a 4-atom Ir cluster on Ru(0001), unreacted with the surface by r2SCAN+rVV10 (remark: this method missed its lab check; a larger cell may hold a lower, longer shape) => energy of the heaped or upright form less the flat-lying form 1.19 eV
COD overlayer on Pt(111), 1.69 nm² cell, cod: 1,5-cyclooctadiene by RPBE//rev-vdW-DF2 (remark: not checked against measurements) => coverage-averaged adsorption energy at 0.6/nm², per adsorbate, negative when stable -0.25 eV, coverage-averaged adsorption energy at 1.2/nm², per adsorbate, negative when stable -0.09 eV, coverage-averaged adsorption energy at 1.8/nm², per adsorbate, negative when stable 0.02 eV, coverage-averaged adsorption energy at 3.0/nm², per adsorbate, negative when stable -0.12 eV
CH2C(O)O on Ni(111) by r2SCAN+rVV10//rev-vdW-DF2 (remark: the same calculation in rev-vdW-DF2 missed its lab check) => formation energy w.r.t. CH4(g) + H2O(g) + H2(g) 2.42 eV
gas-phase dissociative electron attachment e⁻ + InCl3(PMe3) → InCl2(PMe3)⁻ + Cl by PBE0-D3(BJ)//ωB97X-D3(BJ) (remark: not checked against measurements) => 0 K thermochemical threshold energy 1.57 eV